compound	case	functional	remark	decimal log of the ratio of uptake rates on oxidized Ru and on SiO2 at 150 °C	decimal log of the ratio of uptake rates on oxidized Ru and on SiO2 at 250 °C	decimal log of the ratio of uptake rates on oxidized Ru and on SiO2 at 350 °C
Ru(0001) with a disordered RuO2 skin carrying 3.8 OH/nm² (standing in for native Ru oxide) relative to amorphous SiO2 carrying 4.1 OH/nm²	initial uptake of (cyclopentadienyl)trimethoxohafnium with no inhibitor, precursor pressure of 10 Pa	transition-state theory on r2SCAN+rVV10 (no better than guessing on published processes)	this method missed its lab check on sticking probabilities; first steps on ideal surfaces, not a film's selectivity; one patch of a glass that a learned potential made; the slab has a lower form; this approach missed its lab check on selectivity; uptake on oxidised Ru may be too high	0.0	0.0	0.6